r2SCAN+rVV10 gives SrPo (Fm-3m) a density of 6.23 g/cm³, an energy above competing phases of -368 meV/atom and a cohesive energy of 3.96 eV/atom. Measurements on it find a density of 6.3 g/cm³ (halite type).